| crystal | system | functional | remark | perpendicular height of iridium measured from the outermost atoms of the clean surface [Å] | Δr(Ir) relative to the lattice site [Å] | Ir–Si NN distance [Å] | Ir–Ti NN distance [Å] | Bader effective charge of Ir [e] | Δr_max (host atoms) [Å] |
|---|---|---|---|---|---|---|---|---|---|
| substitutional Ir on one Si site 4.4 Å below the Si-terminated C54-TiSi2(111) surface | axis convention a < b < c | rev-vdW-DF2 | the clean surface is partly reconstructed | -3.97 | 0.51 | 2.42 | 2.57 | -1.54 | 0.30 |